First-principles data

cubic perovskite BaNbO3 (space group Pm-3m)
functional: PBEsol
average DOS within approximately ±0.4 eV of the Fermi level: 0.243 states/eV per atom

Ca3ZrPd4 (space group P4/mmm), Hf substituting for Zr, 1 in 4
functional: PBEsol
average DOS within approximately ±0.4 eV of the Fermi level: 0.491 states/eV per atom

trigonal Pt2In3 intermetallic (space group P-3m1), Sb_{In} defect (6-fold site), 1/18 substitution
functional: PBEsol
average DOS within approximately ±0.4 eV of the Fermi level: 0.280 states/eV per atom

monoclinic W2Mo7Pt3 intermetallic (space group Pm), V_{Mo}^{0} defect (site 3 of 4), 24 atoms per supercell
functional: HSE03
average DOS within approximately ±0.4 eV of the Fermi level: 0.722 states/eV per atom

Hf3Zr2TiN6 (space group P-3m1), O substituting for N (site 2 of 3), 1 in 24
functional: HSE06
average DOS within approximately ±0.4 eV of the Fermi level: 0.268 states/eV per atom

HfZrC2 (space group P-3m1), neutral Zr vacancy (site 1 of 2), 36-atom cell
functional: HSE06
average DOS within approximately ±0.4 eV of the Fermi level: 0.240 states/eV per atom

monoclinic Au4InSn5 intermetallic (space group C2/m), Ag_{Au} defect (next to 2 In and 4 Sn), 1/20 substitution
functional: HSE06
average DOS within approximately ±0.4 eV of the Fermi level: 0.331 states/eV per atom

hexagonal niobium molybdenum carbide (Nb5MoC6) (space group P-62m)
functional: LDA
average DOS within approximately ±0.4 eV of the Fermi level: 0.724 states/eV per atom

Mg4La2PtPd (space group Amm2), Ba substituting for La (next to 10 Mg and 3 Pd), 1 in 6
functional: HISS
average DOS within approximately ±0.4 eV of the Fermi level: 0.458 states/eV per atom

tetragonal ScTiPd6 intermetallic (space group P4/mmm)
functional: vdW-DF3-opt1
average DOS within approximately ±0.4 eV of the Fermi level: 0.537 states/eV per atom

orthorhombic calcium palladium silicide (CaPd3Si2) (space group Imm2), Y_{Ca} defect (site 2 of 2), 1/6 substitution
functional: PBEsol
average DOS within approximately ±0.4 eV of the Fermi level: 0.398 states/eV per atom

tetragonal YNb2Pd9 intermetallic (space group P4/mmm)
functional: HSE06
average DOS within approximately ±0.4 eV of the Fermi level: 0.708 states/eV per atom

tetragonal Sr2Cu4GeP3 (space group P-4m2), V_{Cu}^{0} defect (site 2 of 3), 40 atoms per supercell
functional: HSE06
average DOS within approximately ±0.4 eV of the Fermi level: 0.265 states/eV per atom

cubic potassium tungsten sulfide (K3WS4) (space group I-43m), V_{K}^{0} defect, 32 atoms per supercell
functional: r2SCAN+SOC
average DOS within approximately ±0.4 eV of the Fermi level: 0.530 states/eV per atom

orthorhombic Li5Sc3 intermetallic (space group Cmmm)
functional: r2SCAN
average DOS within approximately ±0.4 eV of the Fermi level: 1.127 states/eV per atom
Hill shear modulus: 13.67 GPa
Hill-averaged Young's modulus: 35.31 GPa
ν (Hill average): 0.291
polycrystalline P-wave velocity: 5.324 km/s
polycrystalline transverse sound velocity: 2.890 km/s

2H-niobium diselenide, Sb_{Se} defect, 1/36 substitution
functional: HSE06+D3(BJ)
remark: doubtful: the cells may differ in a second way, such as a distortion that only some of them made, so their differences needn't come from the stated change
average DOS within approximately ±0.4 eV of the Fermi level: 0.453 states/eV per atom

HfRhZn2 (space group Cmm2)
functional: LDA
average DOS within approximately ±0.4 eV of the Fermi level: 0.593 states/eV per atom

tetragonal Mg4IrCu intermetallic (space group P4/mmm), Cu_{Mg}^{0} defect (13-fold site), 24 atoms per supercell
functional: optPBE-vdW
average DOS within approximately ±0.4 eV of the Fermi level: 0.335 states/eV per atom

rhombohedral Sr3Ag2 intermetallic (space group R-3), Ba_{Sr} defect (14-fold site), doped with 5.56% barium
functional: HSE06
average DOS within approximately ±0.4 eV of the Fermi level: 0.651 states/eV per atom

monoclinic Sr2PtLi intermetallic (space group Cm)
functional: SCAN
average DOS within approximately ±0.4 eV of the Fermi level: 0.558 states/eV per atom

rhombohedral titanium nitride (Ti3N) (space group R-3c)
functional: N12
average DOS within approximately ±0.4 eV of the Fermi level: 0.861 states/eV per atom

corundum-type V2O3 (space group R-3c), Pb substituting for V, 1 in 16
functional: PBEsol
remark: doubtful
average DOS within approximately ±0.4 eV of the Fermi level: 0.674 states/eV per atom
spin polarization near the Fermi level: 35.43 %
total spin magnetic moment of the cell: 10.35 μ_B
largest atomic spin magnetic moment: 1.337 μ_B

monoclinic FePd2Pt2 intermetallic (space group Cm)
functional: r2SCAN+rVV10
average DOS within approximately ±0.4 eV of the Fermi level: 0.921 states/eV per atom
spin polarization near the Fermi level: -37.10 %
largest atomic spin magnetic moment: 3.511 μ_B
ΔE_mix vs. I4/m FePt4 and I4/m FePd4: -14.83 meV atom⁻¹

theta-Al2Cu (space group I4/mcm), Mn substituting for Cu, 6.25% Mn
functional: HSE06
average DOS within approximately ±0.4 eV of the Fermi level: 0.295 states/eV per atom
spin polarization near the Fermi level: 1.94 %
total spin magnetic moment of the cell: 3.902 μ_B
largest atomic spin magnetic moment: 3.703 μ_B